| Formula | System | Theory | Remark | Result |
|---|---|---|---|---|
| loss of one F atom from adsorbed Al(CH3)F to the Al/Ru-terminated RuAl(110) surface, leaving Al(CH3)* and F* | - | r2SCAN+rVV10//rev-vdW-DF2 | the same calculation in rev-vdW-DF2 missed its lab check; the slab's lower magnetic state isn't used; the top lies below the separated reactants or products | ETS − EIS, with the adsorbed reactant as initial state 0.50 eV |
| Si2Cl6* dissociation to 2 SiCl3* on the Si termination of NbSi2(10-12), precovered with 7.8 Cl per nm² | supercell area of 1.53 nm² | RPBE//rev-vdW-DF2 | the surface itself rearranges; the layer rearranges into a lower form than its reference; counts from the reactant's rearranged layer; the top may be too high, as its layer is in a higher form than the reactant's; only an estimate, as no saddle converged; the reactant is unbound in this method, so this means little | ETS − EIS, with the adsorbed reactant as initial state 5.77 eV |
| the reaction O2* → 2 O* on Rh(211) precovered with 2.8 CH2CHCH2 per nm² | 1.07 nm² cell | rev-vdW-DF2 | this method missed its lab check on clean surfaces' barriers | ETS − EIS, with the adsorbed reactant as initial state 0.27 eV; ΔEa,app (covered − clean), with gas-phase reference states 0.32 eV |
| surface reaction Al(CH3CH(CH2)CH3)F(ads) → Al(CH3CH(CH2)CH3)(ads) + F(ads) on NiAl(100) with Al termination | - | RPBE//rev-vdW-DF2 | - | ETS − EIS, with the adsorbed reactant as initial state 0.30 eV |